Computed values

| Crystal | System | Theory | Remark | Result |
|---|---|---|---|---|
| reaction Ru(cymene)(chd)* → Ru(cymene)* + chd* on Ru(0001) precovered with 5.0 H per nm² | 1.59 nm² cell, chd: 1,3-cyclohexadiene, cymene: p-cymene | optB88-vdW//rev-vdW-DF2 | the same calculation in rev-vdW-DF2 missed its lab check on clean surfaces' barriers; the search may have missed a lower arrangement of the layer; the path may rise further; only an estimate, as no saddle converged | intrinsic activation energy of the surface step, from the adsorbed reactant 1.15 eV |
| the reaction CH2CC* → CHCC* + H* on Al-terminated RuAl(100) | - | rev-vdW-DF2 | this method missed its lab check | intrinsic activation energy of the surface step, from the adsorbed reactant 1.36 eV |
| CH3C(C)(CH3)NH2* → CH3C(C)CH3* + NH2* on Mo(110) | - | r²SCAN+rVV10//rev-vdW-DF2 | the same calculation in rev-vdW-DF2 missed its lab check | intrinsic activation energy of the surface step, from the adsorbed reactant 0.64 eV |
| reaction C2H4* → 2 CH2* on Si-terminated hexagonal MoSi2(10-11) | - | optB88-vdW//rev-vdW-DF2 | the same calculation in rev-vdW-DF2 missed its lab check; a much lower path may exist | intrinsic activation energy of the surface step, from the adsorbed reactant 1.53 eV; energy of the activated complex relative to the reactant in the gas phase 0.14 eV |
| elementary step Ti(C6H6)(NH2)* → Ti(NH2)* + C6H6* on TiN(100) with mixed N/Ti termination | - | rev-vdW-DF2 | this method missed its lab check | intrinsic activation energy of the surface step, from the adsorbed reactant 1.83 eV |
| the reaction cyclo[CH(O)CH2CH2CHCHCH2CH2CH]* → cyclo[CCH2CH2CH(O)CHCH2CH2CH]* + H* on Rh(211) | - | r²SCAN+rVV10//rev-vdW-DF2 | the same calculation in rev-vdW-DF2 missed its lab check; the slab's lower magnetic state isn't used | intrinsic activation energy of the surface step, from the adsorbed reactant 0.45 eV |
| CH3CNCH3* → CH3NCCH2* + H* on the Sc/Si-terminated ScSi(010) surface (lattice constants c < a < b) | - | rev-vdW-DF2 | this method missed its lab check; the program warned about an electronic state | intrinsic activation energy of the surface step, from the adsorbed reactant 0.74 eV |
| surface reaction cyclo[CCCCHCHCH](a) → CCHCHCHCC(a) on the Ir(211) facet | - | optB88-vdW//rev-vdW-DF2 | the same calculation in rev-vdW-DF2 missed its lab check | intrinsic activation energy of the surface step, from the adsorbed reactant 1.08 eV |
| CH3OH* → CH2OH* + H* on C49 TiSi2(021) (Si-terminated, a < c < b setting) | - | optB88-vdW//rev-vdW-DF2 | the same calculation in rev-vdW-DF2 missed its lab check | intrinsic activation energy of the surface step, from the adsorbed reactant 1.33 eV; energy of the activated complex relative to the reactant in the gas phase 0.82 eV |
| the reaction SiH2I* → SiHI* + H* on Ni/Si-terminated NiSi(111) | - | rev-vdW-DF2 | this method missed its lab check | intrinsic activation energy of the surface step, from the adsorbed reactant 0.46 eV |
| CH3CH2CH2C_ads → CH3CH2CHC_ads + H_ads step on the Ru/Si-terminated surface of CsCl-type RuSi(110) | - | r²SCAN+rVV10//rev-vdW-DF2 | the same calculation in rev-vdW-DF2 missed its lab check | intrinsic activation energy of the surface step, from the adsorbed reactant 0.28 eV |
| elementary step CH2NH* → CHNH* + H* at the Al/Ni-terminated (110) surface of NiAl | - | optB88-vdW//rev-vdW-DF2 | the same calculation in rev-vdW-DF2 missed its lab check | intrinsic activation energy of the surface step, from the adsorbed reactant 0.60 eV; energy of the activated complex relative to the reactant in the gas phase -0.62 eV |
| reaction Mo(cyclo[CCHCHCHCHCH])(C6H6)* → Mo(C6H6)* + cyclo[CCHCHCHCHCH]* on Mo/N-terminated β-Mo2N(001) | - | optB88-vdW//rev-vdW-DF2 | the same calculation in rev-vdW-DF2 missed its lab check; a much lower path may exist | intrinsic activation energy of the surface step, from the adsorbed reactant 1.78 eV |
| reaction CCN(a) → C2(a) + N(a) on PtSi(011), Si termination, b < a < c axis convention | - | optB88-vdW//rev-vdW-DF2 | the same calculation in rev-vdW-DF2 missed its lab check; the surface itself rearranges | intrinsic activation energy of the surface step, from the adsorbed reactant 3.09 eV |
| the reaction Al(CH3)I2* → AlI2* + CH3* on Cu(111) | - | RPBE//rev-vdW-DF2 | - | intrinsic activation energy of the surface step, from the adsorbed reactant 1.20 eV; energy of the activated complex relative to the reactant in the gas phase 0.34 eV |
| the reaction TaF* → Ta* + F* on Al-terminated Al3Ta(110) | - | r²SCAN+rVV10//rev-vdW-DF2 | the same calculation in rev-vdW-DF2 missed its lab check | intrinsic activation energy of the surface step, from the adsorbed reactant 1.20 eV |
| reaction NHNH* → 2 NH* on N-terminated ε-TaN(10-11) | - | r²SCAN+rVV10//rev-vdW-DF2 | the same calculation in rev-vdW-DF2 missed its lab check | intrinsic activation energy of the surface step, from the adsorbed reactant 0.89 eV; energy of the activated complex relative to the reactant in the gas phase -4.04 eV |
| loss of one H atom from adsorbed (CH3)3CNH2 to the W(110) surface, leaving (CH3)3CNH* and H* | - | optB88-vdW//rev-vdW-DF2 | the same calculation in rev-vdW-DF2 missed its lab check | intrinsic activation energy of the surface step, from the adsorbed reactant 0.86 eV; energy of the activated complex relative to the reactant in the gas phase -0.60 eV |
| AlBrI* -> AlBr* + I* on γ-TiAl(110) with Al termination | - | r²SCAN+rVV10//rev-vdW-DF2 | the same calculation in rev-vdW-DF2 missed its lab check; the slab's lower magnetic state isn't used | intrinsic activation energy of the surface step, from the adsorbed reactant 0.25 eV |
| elementary step AlClI2* + * → AlClI* + I* on θ-CuAl2(001) with Al termination | - | RPBE//rev-vdW-DF2 | - | intrinsic activation energy of the surface step, from the adsorbed reactant 0.20 eV; energy of the activated complex relative to the reactant in the gas phase -1.09 eV |
| the reaction CH2C(CH2)NCHC* → CH2C(CH2)N* + CHC* on Ni-terminated δ-Ni2Si(100) (axes b < a < c) | - | optB88-vdW//rev-vdW-DF2 | the same calculation in rev-vdW-DF2 missed its lab check; the surface itself rearranges | intrinsic activation energy of the surface step, from the adsorbed reactant 1.34 eV |